{"formula": "tetragonal (P42/nmc) Hf0.5Zr0.5O2 with Sb on 18.8% of the cation sites and compensating vacancies on 4.69% of the O sites", "case": "stress-free, one quasi-random Hf13Zr13Sb6O61 cell", "xc": "r²SCAN+rVV10", "remark": "the tetragonal cell is distorted, and is tetragonal only on average; the cell is held, and may deform if free", "mean Born effective charge on Sb atoms [e]": 4.41, "mean Born effective charge on Hf atoms [e]": 5.38, "mean Born effective charge on Zr atoms [e]": 5.45, "mean Born effective charge on O atoms [e]": -2.74}